First-principles data

K2SeSO8 (P1) by HSE06 (remark: doubtful: it relaxed to a cell whose proportions differ from the given one's by over 8%) → enthalpy of mixing ΔH_mix from the P-1 end members KSO₄ and KSeO₄ 2.020 meV per atom